First-principles data

## C2NbTa (space group P-6m2, No. 187)
PBEsol results
remark: doubtful: it includes the strain energy of another functional's geometry
formation energy: -0.5 eV atom⁻¹

## tetragonal CoLa2O4 (space group I4/mmm, No. 139), ferromagnetic (101) planes stacked antiferromagnetically
PBE results
largest on-site spin moment: 1.611 Bohr magnetons
energy relative to the ferromagnetically initialized state: 30.49 meV per Co atom
experiment: CoLa2O4 (phase not stated): ordered moment 2.9 μB (single crystal, for Co, same in both magnetic phases, not corrected for zero-point reduction, neutron diffraction)